DFT results

[LAK on r²SCAN geometries] a-InGaZnO4 cooled at a rate of 270 × 10¹² K/s, O atom (bonded to 2 In and 1 Zn at 1.99 to 2.10 Å), undefected host, quenched structure no. 6 (remark: such values missed their lab check; a learned potential made the glass): NQCC C_Q for ¹⁷O = 3.21 MHz